DFT results

Ca2Co3P in R-3m by GGA-PBEsol => crystallographic density Dx 5.611 g/cc, mean nearest-neighbour distance 2.529 Å, a-axis lattice constant 5.090 Å, c-axis length 11.39 Å, ⟨d⟩ from the Co site to its 12 NNs 2.686 Å
InAl3N4 in Pm by GW (G0W0 from PBE) => calculated E_gap 3.54 eV
TaHfVSe6 in R3, #146 by r2SCAN+D3(BJ) (remark: doubtful: it includes the strain energy of another functional's geometry) => formation enthalpy -1.10 eV/atom
AlKTe2 in P42/m, #84, ε_biax = -1.5% in the (001) plane by GW (G0W0 from r2SCAN) => calculated minimum direct band gap 4.114 eV